DFT results

When Fe6Co4NiPt [C2/m] is calculated with DFT (PBEsol), the bulk modulus K is 201 GPa. We ran SevenNet-0 (machine-learned potential) on CoAl3 [No. 63] and found that its bulk modulus K is 118 GPa.